crystal  symmetry  system  theory  remark  result  lab value
RuAsSe  #4  +1% equibiaxial strain in (001)  GGA-PBEsol  -  mean atomic volume 17.6 Å³ per atom  -
Ba₆SiGeO₂  #121  uniaxially strained by +3% along [110]  mBEEF  -  theoretical smallest direct gap 0.371 eV  -
PdNiF₆  #148  magnetic moments in a 90° spiral  HSE06 hybrid DFT  -  theoretical bandgap 2.86 eV  -
Be₂Mg₃SSe₄  #119  -  evGW@r2SCAN  -  theoretical smallest direct gap 4.673 eV  -
Na₂UO₄  #55  sheared by +1.5% between the [100] and [010] axes  DD-RSH-CAM  -  theoretical smallest direct gap 6.050 eV  -
SrZn2InGe  I4mm  -  PET-OMAD-S (machine-learned potential)  -  heat of formation -0.34 eV atom⁻¹  -
Cs₂TeCl₄Br₂  #139  -  r2SCAN meta-GGA  -  direction-averaged hole mass m_h (harmonic mean) 1.488 m₀  -
In₄BAs₃Sb₂  #8  +2% equibiaxial strain in (001)  GGA-PBEsol  -  E_strain 6.226 meV atom⁻¹; average in-plane stress (σ_xx + σ_yy)/2 (tensile > 0) 1.848 GPa  -
β-Ga2Se3  Cc  +1.8% shear strain between [100] and [010]  PET-OMat-S (machine-learned potential)  -  E_strain 0.525 meV atom⁻¹; shear component of the stress tensor 0.369 GPa  -
ZrCu₄Al₈  #139  -  r2SCAN meta-GGA  -  heat of formation -0.30 eV atom⁻¹  -
Pb3CdS4  R-3m  -  GGA-PBEsol  without LO-TO splitting  ω_max(Γ) 242 cm⁻¹  -
W₂SnS₆  #156  -3% equibiaxial strain in (0001)  r2SCAN+D3(BJ)  -  a 3.203 Å; c-axis lattice parameter 18.69 Å; D_calc 6.785 g/cm³; ⟨d_NN⟩ 2.436 Å; minimum distance from Sn to its nearest neighbors 2.485 Å; maximum first-shell Sn–neighbour separation r_max 2.485 Å  -
MoCo₂Ti  #139  at 10 GPa  WC  -  electronic DOS in a window of about ±0.2 eV centered on the Fermi energy 1.079 states/eV per atom; Fermi velocity averaged over the Fermi surface 3.452 10⁵ m/s  -
chalcopyrite ZnSiP2  I-42d  +1.6% biaxial strain in the (001) plane  HSE06 hybrid DFT  -  theoretical bandgap 1.83 eV  unstrained ZnSiP2 (chalcopyrite, I-42d): band gap = 2.07 eV (298 K, pseudodirect, possibly indirect)
MgHg₂Be₂Te₅  #119  -  GGA-PBEsol  -  lowest zone-center optical phonon frequency (negative if imaginary) 20.61 cm⁻¹  -
In₄NP₂Sb  #156  P3m1 ordered phase, 10% dissimilar pairs  MACE-MPA-0 (machine-learned potential)  -  mean atomic volume 25.9 Å³ per atom  -
CoNi₂Zn  #99  -  MACE-MPA-0 (machine-learned potential)  -  shear modulus (VRH average) 75.05 GPa; Young's modulus (Voigt–Reuss–Hill average) 196.9 GPa; elastic stiffness coefficient c11 292.7 GPa; elastic stiffness coefficient c12 76.70 GPa; elastic stiffness coefficient c13 152.9 GPa; elastic stiffness coefficient c33 220.0 GPa  -
PbHgZnSe₃  #156  -  B3LYP  -  theoretical bandgap 1.61 eV  -
GeH₃Cl  #36  -  GLLB-SC  -  m_e* 0.67 m₀  -
Mn2Fe3Pt2Co  Pmm2  -  r2SCAN meta-GGA  doubtful: it relaxed to a cell whose proportions differ from the given one's by over 8%  electronic DOS in a window of about ±0.2 eV centered on the Fermi energy 0.406 states/eV per atom; spin polarisation in the vicinity of the Fermi level -28.88 %; largest local spin magnetic moment μ_spin 3.854 μB  -
TeSe  P63mc  -  r2SCAN-L  -  electronic DOS in a window of about ±0.2 eV centered on the Fermi energy 0.370 states/eV per atom; Fermi velocity averaged over the Fermi surface 2.782 10⁵ m/s; ΔE (vs. P1 phase) 358.8 meV atom⁻¹  -
Pd₂PtNi₃  #166  -  MACE-MPA-0 (machine-learned potential)  -  heat of formation 0.01 eV atom⁻¹  -
Ti₃GaC  #221  +1.5% equibiaxial strain in (001)  HSE06 hybrid DFT  -  theoretical bandgap 0.00 eV  -
MnFe₃Si₄  #146  -0.8% equibiaxial strain in (0001)  GGA-PBEsol  doubtful: the smearing may have much effect on the result  largest local spin magnetic moment μ_spin 0.495 μB  -
LaFe₃O₄  #223  -  HSE06 hybrid DFT  -  electronic DOS in a window of about ±0.4 eV centered on the Fermi energy 0.306 states/eV per atom; spin polarisation in the vicinity of the Fermi level -83.94 %; largest local spin magnetic moment μ_spin 3.498 μB  -
Sc₂Ga₄AlInO₁₂  #5  uniaxially strained by +1% along [100]  r2SCAN meta-GGA  -  a 9.756 Å; cell parameter along the b axis 9.021 Å; c-axis lattice parameter 5.296 Å; D_calc 5.073 g/cm³; ⟨d_NN⟩ 1.884 Å; minimum distance from Ga to its nearest neighbors 1.824 Å  -
Ga₂F₃  #12  -  r2SCAN meta-GGA  -  m_e* 0.65 m₀  -
hcp Ni  P63/mmc  -1% biaxial strain in the (10-10) plane  r2SCAN meta-GGA  -  theoretical bandgap 0.00 eV  unstrained Ni (phase not stated): band gap = 0 eV (a metal, no gap)
Mg₈SnSi₃O₁₆  #6  -  revTPSS  -  m_e* 0.50 m₀  -
Zr3GeO  Cmcm  -  mBEEF  doubtful: it includes the strain energy of another functional's geometry  heat of formation -1.59 eV atom⁻¹  -
Mo2Co3Si4  Imm2  -  LAK  -  electronic DOS in a window of about ±0.2 eV centered on the Fermi energy 0.736 states/eV per atom  -
Ni₂Au  #164  -  GGA-PBEsol  -  heat of formation 0.18 eV atom⁻¹  -